DFT results

compound & symmetry & system & functional & remark & formation energy [eV] \\
\hline
LaRh$_{2}$P$_{2}$ & #139 & neutral antisite phosphorus on the rhodium sublattice (4-fold site), 30-site supercell, all Δμ = 0 relative to the elemental phases & PBEsol & - & 1.40 \\
La₈RuIrPt₂ & P2/m & point defect Ruᵢ⁰, supercell size: 24 atoms, reference: pure elements & r2SCAN+SOC & doubtful: it includes the strain energy of another functional's geometry & -0.32 \\
La$_{2}$CuZn$_{4}$Al$_{3}$ & #115 & neutral antisite aluminum on the lanthanum sublattice, 30-site supercell, all Δμ = 0 relative to the elemental phases & r2SCAN & - & 3.52 \\
HfTa5C6 & P-3m1 & neutral C vacancy (site 2 of 3), 48-atom cell, from the pure elements & r2SCAN+SOC & doubtful: it includes the strain energy of another functional's geometry & 0.60 \\
RhPd2In4 & I4/mmm & neutral Pd-on-Rh antisite, 28-atom cell, from the pure elements & vdW-DF3-opt2 & doubtful: it includes the strain energy of another functional's geometry & -0.16 \\
K2Ca2SbBi & P4mm & neutral K vacancy (next to 1 Sb), 24-atom cell, from the pure elements & HSE06 & doubtful: it includes the strain energy of another functional's geometry & 2.37 \\
Ga2Al2PAs3 & Pmm2 & neutral Ga vacancy (next to 2 As and 2 P), 32-atom cell, from the pure elements & r2SCAN & - & 4.41 \\
Y$_{5}$C & #166 & neutral vacancy on the carbon sublattice, 24-site supercell, μ_Y at the Y-rich limit & r2SCAN & - & 0.47 \\
Ti3Fe2Al & P4/mmm & neutral Ti-on-Al antisite, 24-atom cell, from the pure elements & vdW-DF-C09 & doubtful: it includes the strain energy of another functional's geometry & 0.50 \\
MoRh$_{7}$ & #225 & neutral vacancy on the molybdenum sublattice, 32-site supercell, μ_Mo at the Mo-rich limit & r2SCAN & - & 1.29 \\
Y$_{3}$Zn$_{2}$Si$_{4}$ & #12 & neutral yttrium interstitial, 27-site supercell, all Δμ = 0 relative to the elemental phases & r2SCAN & - & 4.56 \\
In$_{4}$Al$_{3}$P$_{3}$As$_{4}$ & #1 & neutral antisite arsenic on the indium sublattice (site 2 of 4), 42-site supercell, all Δμ = 0 relative to the elemental phases & HSE06 & doubtful: it includes the strain energy of another functional's geometry & 1.94 \\
Cu$_{2}$In$_{2}$SiS$_{6}$ & #9 & neutral antisite indium on the silicon sublattice, 44-site supercell, all Δμ = 0 relative to the elemental phases & PET-MAD-S 1.6+D3(BJ) (machine-learned potential) & - & 1.87 \\
HfZr4MoN6 & Pm & neutral N vacancy (next to 1 Hf and 5 Zr), 24-atom cell, from the pure elements & r2SCAN+SOC & doubtful: it includes the strain energy of another functional's geometry & 3.57 \\
Fe3Sn7 & Im-3m & neutral H interstitial, 40-atom cell, Fe-rich & PBEsol & - & 0.09 \\
Zr$_{2}$Nb$_{2}$CN & #99 & neutral antisite carbon on the nitrogen sublattice, 24-site supercell, all Δμ = 0 relative to the elemental phases & r2SCAN+SOC & - & 0.93 \\
ordered In$_{0.5}$Ga$_{0.5}$P$_{0.5}$Sb$_{0.5}$ & #24 & neutral vacancy on the phosphorus sublattice, 32-site supercell, all Δμ = 0 relative to the elemental phases & PBEsol & - & 2.40 \\
Y$_{2}$PtAl$_{6}$Ge$_{4}$ & #166 & neutral vacancy on the platinum sublattice, 52-site supercell, all Δμ = 0 relative to the elemental phases & HSE06 & doubtful: it includes the strain energy of another functional's geometry & 5.13 \\
V$_{2}$Ti$_{2}$MoC$_{5}$ & #160 & neutral vacancy on the carbon sublattice (site 2 of 5), 40-site supercell, all Δμ = 0 relative to the elemental phases & PBEsol & - & 0.01 \\
Hf$_{2}$CuZn$_{6}$ & #164 & neutral vacancy on the zinc sublattice, 27-site supercell, all Δμ = 0 relative to the elemental phases & optB88-vdW & doubtful: it includes the strain energy of another functional's geometry & 1.02 \\
Cs2NaWF6 & Fm-3m & neutral Na interstitial, 30-atom cell, from the pure elements & r2SCAN & - & 1.35 \\
Mg$_{2}$NiO$_{3}$ & #164 & neutral vacancy on the magnesium sublattice, 54-site supercell, all Δμ = 0 relative to the elemental phases & HSE06 & doubtful: it includes the strain energy of another functional's geometry & 7.88 \\
Ti$_{5}$Pt$_{3}$Ni$_{2}$Ge$_{5}$ & #5 & neutral vacancy on the titanium sublattice (site 3 of 3), 30-site supercell, all Δμ = 0 relative to the elemental phases & PBEsol & - & 4.21 \\
Ag4Al3 & Immm & neutral Ag vacancy (next to 6 Ag and 6 Al), 35-atom cell, Ag-rich & r2SCAN+D4 & doubtful: it includes the strain energy of another functional's geometry & 0.92 \\
Pt$_{3}$NiAl$_{4}$ & #123 & neutral vacancy on the platinum sublattice (14-fold site), 32-site supercell, all Δμ = 0 relative to the elemental phases & PBEsol & - & 1.22 \\
Cs$_{2}$TaOCl$_{5}$ & #107 & neutral vacancy on the cesium sublattice, 36-site supercell, all Δμ = 0 relative to the elemental phases & WC & doubtful: it includes the strain energy of another functional's geometry & 5.80 \\
CdBiSb & P1 & neutral Cd vacancy (site 2 of 2), 36-atom cell, from the pure elements & HSE06 & doubtful: it includes the strain energy of another functional's geometry & 0.27 \\
ordered PtSe$_{1.8}$Te$_{0.2}$ & #156 & neutral vacancy on the selenium sublattice (site 6 of 9), 60-site supercell, all Δμ = 0 relative to the elemental phases & r2SCAN & doubtful: it includes the strain energy of another functional's geometry & 1.83 \\
SnGa$_{2}$O$_{4}$ & #40 & neutral helium at an interstitial site, 42-site supercell, all Δμ = 0 relative to the elemental phases & HSE06 & - & 0.34 \\
Ca2GeP2 & Cmc21 & neutral Li interstitial, 30-atom cell, from the pure elements & LDA & doubtful: it includes the strain energy of another functional's geometry & -0.20 \\
RuRh$_{5}$Pd$_{2}$ & #139 & neutral vacancy on the palladium sublattice, 32-site supercell, all Δμ = 0 relative to the elemental phases & r2SCAN+D3(BJ)+SOC & doubtful: it includes the strain energy of another functional's geometry & 1.94 \\
ordered Sr$_{0.5}$Ca$_{0.5}$Y$_{2}$S$_{4}$ & #160 & neutral sulfur interstitial, 28-site supercell, all Δμ = 0 relative to the elemental phases & PBEsol & - & 0.24 \\